Calculated properties

DFT (PBEsol) run on Ca4AsSe2Cl (I4/mmm) (remark: doubtful) finished: directionally averaged hole effective mass (harmonic mean) = 0.509 m₀
DFT-LDA run on Fe₁₂NiPd₃ (Pm-3m) finished: mean density of states in a window of roughly ±0.4 eV centred on E_F = 1.066 states/eV per atom, spin polarization near E_F = -63.38 %, largest local spin magnetic moment μ_spin = 2.809 μ_B
HSE06+D3 run on AlTe₂ (P-1) finished: V/N = 33.6 Å^3/atom
MACE-MPA-0 (machine-learned potential) run on NiPd₂Sn₄ (Cm) finished: formation enthalpy = -0.38 eV/atom
r²SCAN+rVV10 run on Sn₅Ge₃O₈ (P4mm), (001) plane strained biaxially by +1.5% finished: V/N = 16.1 Å^3/atom
PET-OMat-S (machine-learned potential) run on Rh₅CuGa₄ (P4/mmm) (remark: without LO-TO splitting) finished: highest phonon wavenumber at q = 0 (without LO–TO splitting) = 233 cm⁻¹
vdW-DF2 run on ZrNb₂Mn (P4/mmm) finished: mean density of states in a window of roughly ±0.2 eV centred on E_F = 1.043 states/eV per atom, avg. Fermi velocity v_F = 3.371 10⁵ m/s, VRH shear modulus G = 38.44 GPa, E_Hill = 105.8 GPa, single-crystal elastic constant C11 = 246.6 GPa, single-crystal elastic constant C12 = 78.02 GPa
DFT (PBEsol) run on Ge₃Si₄C₃ (R3m), P = 4.5 GPa finished: V/N = 14.2 Å^3/atom
PET-OMat-S (machine-learned potential) run on Cr₃NbZr₂N₆ (P3m1) finished: VRH shear modulus G = 116.4 GPa, E_Hill = 294.4 GPa, single-crystal elastic constant C11 = 383.2 GPa, single-crystal elastic constant C12 = 117.2 GPa, single-crystal elastic constant C13 = 150.7 GPa, single-crystal elastic constant C33 = 286.6 GPa
DFT (PBEsol) run on PbNiBiF (P4/nmm) finished: mean density of states in a window of roughly ±0.2 eV centred on E_F = 0.628 states/eV per atom
PET-OMAD-S+D3(BJ) (machine-learned potential) run on C₇H₆FN₃O₄S₂ (P1), (001) in-plane biaxial strain of +2.4%, no out-of-plane cell relaxation finished: strain energy E_s = 1.320 meV/atom, direction-averaged in-plane stress σ_ip (positive for tension) = 0.731 GPa
r2SCAN meta-GGA run on Co₃CuInBi (P3m1) (remark: doubtful) finished: V/N = 14.8 Å^3/atom
DFT (PBEsol) run on Al2NbVO8 (Pmma), +2.4% biaxial strain in the (001) plane finished: directionally averaged hole effective mass (harmonic mean) = 1.498 m₀
DFT (PBEsol) run on MgGaAlS₃Se (Cc) finished: V/N = 22.5 Å^3/atom
HSE06 hybrid DFT run on LiNbCoAl (F-43m), -1.6% [110] uniaxial strain finished: calculated minimum direct band gap = 1.465 eV, median optical transition energy E_med = 2.879 eV, strain energy E_s = 2.915 meV/atom, uniaxial tensile stress (negative in compression) = -4.427 GPa
MACE-MPA-0 (machine-learned potential) run on VCo₄Si₅ (P3m1) (remark: without LO-TO splitting) finished: highest phonon wavenumber at q = 0 (without LO–TO splitting) = 348 cm⁻¹
PET-MAD-S 1.6 (machine-learned potential) run on AuCu₃ (P4/nmm) finished: formation enthalpy = 0.02 eV/atom; vs measured: AuCu3 (L12, Pm-3m): formation enthalpy = -26.8 kJ/mol
MACE-MPA-0 (machine-learned potential) run on BaMgAg₂Al (I-4m2), +0.5% [110] uniaxial strain finished: strain energy E_s = 0.057 meV/atom, uniaxial tensile stress (negative in compression) = 0.145 GPa
DFT (PBEsol) run on cadmium hexafluorozirconate (Cmme), lattice fixed to that of PbZrF₆ finished: optical absorption threshold at 10 per micron = 4.816 eV, reflectance at 589 nm = 6.743 %, index of refraction n for 589 nm light = 1.702, optical extinction coefficient at a wavelength of 589 nm = 0.000, index of refraction n for 193 nm light = 2.006, optical extinction coefficient at a wavelength of 193 nm = 0.172
HSE06 hybrid DFT run on NaBrF2 (R-3m), -1.2% biaxial strain in the (0001) plane finished: a = 3.742 Å, c lattice constant = 17.98 Å, mass per unit volume = 3.219 g/cm3, mean nearest-neighbor separation = 2.079 Å, minimum first-shell coordination distance d_min of Na = 2.390 Å, longest Na–X distance (X = first-shell neighbor) = 2.390 Å
SCAN run on C₈H₆S₂ (P2₁/c), -1.5% [001] uniaxial strain finished: directionally averaged hole effective mass (harmonic mean) = 5.378 m₀
r²SCAN+D3(BJ) run on C₅₂H₄₆S₄ (P-1) finished: V/N = 10.3 Å^3/atom
PET-OMat-S (machine-learned potential) run on MnFe₂Pt₂Co (P4/mmm) finished: single-crystal elastic constant C44 = 90.55 GPa, isotropic Poisson ratio (VRH) = 0.332, longitudinal wave speed c_L in a polycrystal = 4.639 km/s, aggregate shear-wave velocity V_S = 2.327 km/s, Debye temperature (elastic) = 326.6 K
DFT (PBEsol) run on Ag₂Ga₂SSe₃ (P1), ordered P1 structure with 67% unlike-atom pairs finished: calculated electronic band gap = 0.43 eV